First-principles data

An O atom (bonded to 1 In, 1 Ga and 1 Zn; 3.31 Å from the defect) at an O vacancy (charge +2; the missing O was bonded to 1 In, 1 Ga and 2 Zn; nearest metals Zn at 2.3 Å, Zn at 2.3 Å, Ga at 2.9 Å, Ga at 3.2 Å and In at 3.7 Å) in amorphous In-Ga-Zn-O (In:Ga:Zn = 4:2:3) was studied in r²SCAN (remark: not checked against measurements; a learned potential made the glass; includes a lasting rearrangement of the glass; without the cell's charged background, about 0.2 eV higher per unit of positive charge; with the core hole its sign may differ), where its initial-state oxygen 1s core-electron binding energy minus its mean value in the film without defects equals -0.01 eV and its O 1s BE shift (initial state only, same atom, defective minus pristine) equals 0.49 eV.
Within ωB97M-V//ωB97X-D3(BJ), CFCFO⁺ formation from gaseous (COF)₂⁺ by neutral loss of O (parent molecule: oxalyl fluoride) (remark: not checked against measurements) is found to have an energy change on dissociation at 0 K of 6.04 eV.
Within HSE06, polar o-HfO₂ co-doped on the cation sublattice with Lu (6.25%) and Ta (6.25%) (σ = 0, single SQS configuration, Hf₂₈Lu₂Ta₂O₆₄) (remark: not checked against measurements) is found to have a cell length a of 5.248 Å, a b lattice parameter of 5.039 Å and a lattice constant c of 5.067 Å.
rutile TiO₂ with 1 Ba_Ti and 1 V_O per 8-f.u. cell (lowest-energy configuration found, relaxed at zero stress, space group Cm, ideal rutile axes a ≤ b, single domain, clamped, 0 K) was studied in r²SCAN+rVV10 with PBEsol's Born charges and ε∞ (remark: this method missed its lab check; the rutile cell is partly reconstructed; undoped rutile TiO2 comes out much too soft), where its Tr(ε_static)/3 equals 25.8, its static κ along the a axis equals 24.4, its static dielectric constant along b equals 24.4 and its c-axis static κ equals 28.5.
An O atom (bonded to 1 In and 3 Zn; 3.22 Å from the defect) at an O vacancy (charge 0; the missing O was bonded to 2 In and 2 Zn; nearest metals Zn at 1.6 Å, Zn at 1.7 Å, In at 1.9 Å, In at 2.6 Å and Ga at 3.4 Å) in amorphous In-Ga-Zn-O (In:Ga:Zn = 2:1:2) was studied in HSE06 on r²SCAN geometries (remark: such values missed their lab check; a learned potential made the glass), where its ¹⁷O quadrupolar coupling constant C_Q equals 1.48 MHz.
Within r²SCAN, Zn in an interstitial position (Znᵢ) in diamond cubic Si (net spin moment: 1 μB for charge +1, 0 μB for charge 0) (remark: such values missed their lab check) is found to have a full width at half maximum of the emission band at 0 K for electron capture at charge +1 of 0.04 eV and a PL band width W(0 K) for hole capture by the 0 state of 0.04 eV.
Within rev-vdW-DF2, the reaction Al(CH3)2F* → Al(CH3)2* + F* on W(110) (remark: this method puts whole depositions too far uphill; a bond is so stretched that an adsorbate may be little more than its pieces) is found to have a reaction energy with each species adsorbed separately of 0.60 eV.
Within r²SCAN, a Ga atom (neighbours O at 1.88, 1.88, 1.98 and 1.99 Å; H at 1.80 Å; nearest metal In at 2.99 Å; 1.8 Å from the defect) at an O vacancy holding one H (charge +1; as H on metal; the missing O was bonded to 1 In, 1 Ga and 1 Zn; nearest metals Ga at 2.0 Å, In at 2.1 Å, Zn at 2.7 Å, In at 3.1 Å and Ga at 3.4 Å) in amorphous InGaZnO₄ quenched at 270 K/ps (remark: such values missed their lab check; a learned potential made the glass; the sign means little, as η is near 1) is found to have a quadrupole interaction constant C_Q of the ⁷¹Ga nucleus of 4.6 MHz and an asymmetry parameter of the nuclear quadrupole interaction of 1.